Simulation summary

Within RPBE ΔSCF on r2SCAN+rVV10 geometries, a Cl atom (bonded to 3 Rh of the surface) of reacted NbCl5 (split into Cl4Nb (on Rh) and Cl (on Rh)) on pristine Rh(111) (at a coverage of 1.01/nm²) (remark: not checked against measurements; other products may be lower) is found to have a shift in chlorine 2p3/2 binding energy, referred to the vacuum level by adding the adsorbate-free surface's work function, from the average for nonequivalent Nb-bonded Cl atoms in NbCl5 vapor of -2.09 eV.

Within r2SCAN ΔSCF on HSE06 geometries, a Ga atom (bonded to 1 H at 1.74 Å and 4 N at 1.97 to 2.08 Å; bonded to the added H; 1.2 Å into the GaN from the interface at the N face (000-1) of GaN) at interstitial H (charge -1; 2.0 Å into the GaN from the interface at the N face (000-1) of GaN) in a stack of SiO2 on the polar faces of GaN (remark: atoms' shifts narrowly missed their lab check; one small model of the interface) is found to have a Ga 2p BE shift (reference: mean line position inside defect-free GaN) of -0.44 eV.

polar orthorhombic (Pca21) ZrO2 with Ca on 3.12% of the cation sites and compensating vacancies on 1.56% of the O sites ((001) film at -3% biaxial strain, one quasi-random Zr31CaO63 cell, uniform polarization reversal with oxygen crossing the cation planes, through Pbcm) was studied in LDA (remark: the same calculation in r2SCAN+rVV10 missed its lab check; real films switch at far lower fields), where its intrinsic coercive field for forward switching, from the steepest slope of the energy path equals 17.2 MV/cm and its intrinsic coercive field from the maximum slope of the switching path, backward equals 18.4 MV/cm.

The reaction HfCl4 → HfCl3* + Cl* at a full inhibitor layer of 1,3-dimethylimidazol-2-ylidene (bound by IMe → C5H7N2* + ½ H2; 3.8 per nm²) on bare Ru(0001) surface (supercell area 1.57 nm², p_gas = 10 Pa) was studied in transition-state theory on rev-vdW-DF2//r2SCAN+rVV10 (remark: not checked against measurements; an unconfirmed saddle; the product can fall back, so it assumes a further step that takes 1 s; with estimated vibrations), where its log10 of the net rate per site in s⁻¹ at 150 °C, for this reaction in the absence of competing ones equals -24.9, its log10 of the net rate per site in s⁻¹ at 250 °C, for this reaction in the absence of competing ones equals -22.6 and its log10 of the net rate per site in s⁻¹ at 350 °C, for this reaction in the absence of competing ones equals -21.1.

Within HSE06, lanthanum- and germanium-doped Pca2_1 HfO2 with the two dopants on 12.5% and 6.25% of the cation sites respectively and 3.12% of the O sites vacant for charge compensation (stress-free, Hf26La4Ge2O62 SQS supercell, one configuration) (remark: not checked against measurements; the polar phase is strongly distorted) is found to have an ε_∞ (mean) of 4.28.

The reaction [C3H8Si]H* + RuO4 → [C3H8Si]ORuO2(OH)* at a full inhibitor layer of (dimethylamino)trimethylsilane (bound by SiMe3(NMe2) + H* → SiC3H9* + C2H7N; 2.8 per nm²), less one molecule per cell, on amorphous SiO2 with 4.1 OH per nm² (1.45 nm² cell) was studied in optB88-vdW//r2SCAN+rVV10 (remark: not checked against measurements; one patch of a glass that a learned potential made; the slab has a lower form), where its apparent activation energy relative to the separated reactants equals 0.84 eV, its ΔE‡ (from the adsorbed state) equals 1.41 eV and its ΔE_rxn (separated reactants → adsorbed products) equals -0.56 eV.

the EI fragmentation SiH2(NH2)2 + e⁻ → [NH2]⁺ + SiH2(NH2) + 2e⁻ (gas phase) was studied in ωB97M-V//ωB97X-D3(BJ) (remark: not checked against measurements), where its minimum energy thermochemically required for the reaction at 0 K equals 15.71 eV.

Within PBEsol (partly with r2SCAN force constants) + T-matrix and Boltzmann transport, Al on the Ga site in ZnInGaO4 (R3m) (ordered structure, neutral defects, concentration 1 × 10²⁰ cm⁻³, directionally averaged) (remark: the same calculation in r2SCAN missed its lab check; the real, disordered material conducts heat much less well) is found to have a k_L (T = 200 K) of 39.0 W/m·K, a k_L (T = 400 K) of 15.8 W/m·K and a k_L (T = 600 K) of 9.85 W/m·K.